First-principles data

crystal  system  functional  remark  result
MgCp2 adsorbed on bare TiN(100)  undissociated, 0.86 molecules/nm²  r2SCAN+rVV10  the program warned about an electronic state  net Bader charge of the adsorbate -0.01 e; work function change upon adsorption -0.38 eV
H2-adsorbed hydroxylated α-Al2O3 (0001) surface, 15.3 bridging OH groups/nm²  undissociated, 0.73 molecules/nm²  r2SCAN+rVV10  -  net Bader charge of the adsorbate -0.01 e; vacuum level shift ΔE_vac due to adsorption 0.03 eV